Calculated properties

cadmium aluminum tin antimonide (CdAl₂SnSb₄) (space group I-4, #82) was studied in r²SCAN, where its formation enthalpy equals -0.2 eV atom⁻¹. TaAs₄O₈F (space group P4mm, #99) was studied in HSE, where its formation enthalpy equals -1.7 eV atom⁻¹. Within r²SCAN, B-Ta2O5 (space group C2/c) is found to have a formation enthalpy of -3.1 eV atom⁻¹. As measured, Ta2O5 (phase not stated) has a formation enthalpy of -489 kcal/mol (298 K). rubidium molybdenum nitride (Rb₃MoN₃) (space group C2/m, #12) was studied in HSE, where its formation enthalpy equals -0.3 eV atom⁻¹. Within r²SCAN, tungsten ruthenium phosphide (W₃RuP₄) (space group Pm, #6) is found to have a formation enthalpy of -0.4 eV atom⁻¹. Within r²SCAN, LiPrZn₂Al₂ intermetallic (space group Cmmm, #65) is found to have a formation enthalpy of -0.4 eV atom⁻¹. copper aluminum silicide (Cu₅AlSi) (space group Cm, #8) was studied in r²SCAN, where its formation enthalpy equals -0.1 eV atom⁻¹. lithium niobium tungsten oxide (Li₅Nb₅WO₁₈) (space group P1, #1) was studied in r²SCANh, where its formation enthalpy equals -2.7 eV atom⁻¹.